DFT results

Q: What does r²SCAN+rVV10//rev-vdW-DF2 give for the dissociation of adsorbed MoCl$_{5}$ into adsorbed MoCl$_{4}$ and Cl on Al-precovered Mo(110) (14.3 Al atoms per nm²) (supercell area of 1.12 nm²) (remark: the same calculation in rev-vdW-DF2 missed its lab check on clean surfaces' barriers)?
A: The energy of the transition state relative to the gas-phase reactant is -4.75 eV.

Q: What does HISS give for a complex of an interstitial fluorine atom and aluminum replacing silicon in 4H-CSi (Si_h site, net magnetic moment 1 μB when the charge is -1 and 0 μB when it is -2) (remark: one charge is never the lowest (negative U); the pair isn't bound at some charges; such values missed their lab check)?
A: The vertical emission energy if radiative (electron capture at charge -1) is 0.92 eV, the vertical photoionization energy (electron release from charge -2) is 3.10 eV, the vertical emission energy if radiative (hole capture at charge -2) is 0.58 eV and the vertical photoionization energy (hole release from charge -1) is 2.76 eV.

Q: What does HSE06 give for a near-interface carbon interstitial in SiO$_{2}$/4H-SiC(1$\bar{1}$00) (1.2 Å into the amorphous SiO2 from interface 2, bonded to 1 C + 3 Si at charge +2, bonded to 4 Si at charge -2, Fermi level at the VBM of 4H-SiC, against graphite) (remark: one site in one model; includes a wider rearrangement of the stack; its rebonding leaves an atom further out short of a bond; the defect moves or rebonds away from this site; its depth differs with its charge; not checked against measurements)?
A: The formation energy (charge +2) is 1.22 eV.

Q: What does LAK on r²SCAN geometries give for a Ga atom (bonded to 5 O; to 4 O without the defect; 3.93 Å from the defect) at an O vacancy (charge +2; the missing O was bonded to 3 Ga; nearest metals Ga at 1.8 Å, Ga at 1.9 Å, Ga at 3.3 Å, Ga at 3.5 Å and Ga at 3.6 Å) in amorphous In-Ga oxide (In:Ga = 1:5) (remark: such values missed their lab check; a learned potential made the glass; includes a lasting rearrangement of the glass)?
A: The quadrupole coupling C_Q of ⁷¹Ga is 21.8 MHz.